Simulation summary

crystal	case	functional	remark	result
beta-gallium(III) oxide	defect pair of a H interstitial defect and substitutional C on the O site, 3-coordinate O site, mean O–Ga bond length 1.91 Å, spin-only moments 0 μB (charge +3) and 1 μB (charge +2), charge +3 in a higher-lying local minimum	HISS	it has rearranged away from the named sites; one charge is never the lowest (negative U); the host also self-traps holes; such barriers missed their lab check, and real ones can be far lower	ΔEb for hole capture, q = +2 (classical, from potential energy curves along the configuration coordinate) 0.11 eV; Marcus-theory energy barrier to hole capture, initial charge +2 0.12 eV
bare monoclinic ZrO2(-111)	N atom (bonded to N and C, and to Zr of the surface) of intact adsorbed benzotriazole, coverage 0.75 per nm²	PBEsol ΔSCF on r2SCAN+rVV10 geometries	its lab check passed, but had no case like this; less sure, as electrons probably drifted into a level that the hole pulls down	N 1s core-level binding energy (CLBE, from the surface's pre-adsorption vacuum level, aligned to one measured peak) 405.87 eV
bulk BAs (F-43m) in which 1.56% of the arsenic sites are occupied by oxygen (impurity density 5.7×10²⁰ cm⁻³)	ordered neutral dopants, lattice constants fixed at pristine r2SCAN values, dopant site symmetry mm2, SOC neglected	LAK on r2SCAN geometries	not checked against measurements; another form is close in energy, and other methods may prefer it	shift of the valence band maximum on doping, referenced to the host atomic cores -0.026 eV; unfolded weight at the valence band edge Ev 79 %; O-projected weight of the valence-band edge 1.6 %; Ev(minority spin) − Ev(majority spin) -0.015 eV
(101̄0)-oriented LaCl₃ surface	reaction La* + Cl* + HNMe2(g) → La(NMe2)* + HCl(g) at a top La atom (originally bonded to 8 Cl), 1.96 nm² surface cell	HSE06-D3(BJ)//r2SCAN+rVV10	not checked against measurements	ligand uptake energy (negative = exothermic) 1.51 eV
gas-phase dissociative ionization e⁻ + Al(NMe2)2 → Al(NMe2) + NMe2⁺ (rearranged) + 2 e⁻	-	ωB97M-V//ωB97X-D3(BJ)	not checked against measurements	minimum energy thermochemically required for the reaction at 0 K 7.55 eV
amorphous InZnO_x (In/Zn = 1/2)	In atom (bonded to 5 O at 2.08 to 2.30 Å), defect-free, melt-quenched sample 4	r2SCAN meta-GGA	such values missed their lab check, which had only other elements; a learned potential made the glass	QCC C_Q for In-115 -149 MHz; asymmetry parameter η of the electric field gradient tensor 0.89
bare Ag(111)	ordered monolayer of the phosphonic acid C12H11O3P (R-PO(OH)2 → RPO3H* + ½ H2, R = biphenyl-4-yl), 3.47 molecules per nm², 1 per cell	r2SCAN+rVV10 on rev-vdW-DF2 geometries	not checked against measurements	ΔE_rxn per molecule (vs uncoated surface + gas, negative if favourable) -1.90 eV; work function Φ of the uncoated substrate 4.57 eV
splitting in aqueous solution, by the F⁻ anion with the NH₄⁺ cation, of the Si–N bond in the Si(NHSiH₃)₂(NH₂)-NH₂ cluster used to model silicon nitride	associative mechanism, 3 additional explicit waters, preformed etchant complex at 1 mol/L	r2SCAN-D4/SMD//B3LYP-D4	this method missed its lab check; ωB97M-V's Si-N barriers are far below those from measured etch rates	Gibbs free energy barrier at 25 °C (largest rise from the reactants or any preceding minimum) 41.8 kJ mol⁻¹; log10 of the reaction rate per bond in 1/s from the Eyring equation at 25 °C with the preassociated etchant complex at 1 M 5.5